Fe2OSe [R-3m], on the lattice of Cd2OSe by PBEsol => density of states within about 0.2 eV of the Fermi energy 0.864 states/eV per atom, mean magnitude of the group velocity on the Fermi surface 1.891 10⁵ m/s, spin polarization P close to the Fermi level -52.57 %, largest on-site spin moment 3.421 μ_B
PtCo2Fe [Pmm2], +2.4% [010] uniaxial strain by PBEsol => density of states within about 0.2 eV of the Fermi energy 0.942 states/eV per atom, spin polarization P close to the Fermi level -59.20 %, largest on-site spin moment 2.722 μ_B, E_strained − E_unstrained 6.970 meV atom⁻¹, applied uniaxial stress (σ > 0 for tension) 7.776 GPa
AlCu2Ag [F-43m] by PBEsol => density of states within about 0.2 eV of the Fermi energy 0.265 states/eV per atom, mean magnitude of the group velocity on the Fermi surface 12.37 10⁵ m/s
MoTiN [Imma], +1% [010] uniaxial strain by PBEsol => density of states within about 0.2 eV of the Fermi energy 0.604 states/eV per atom, E_strained − E_unstrained 1.479 meV atom⁻¹, applied uniaxial stress (σ > 0 for tension) 3.991 GPa